Mg3Al2O6 (magnesium aluminum oxide) [R3m, no. 160]; PET-MAD-S 1.6 (machine-learned potential); elastic constant C44: 57.89 GPa; Poisson's ratio (Hill average): 0.338; longitudinal speed of sound in a polycrystal: 8.653 km/s; transverse speed of sound in a polycrystal: 4.285 km/s; elastic Debye temperature: 655.0 K
Ti4CuAg intermetallic [Cmmm, no. 65]; DFT-r2SCAN; volume: 16.2 Å³/atom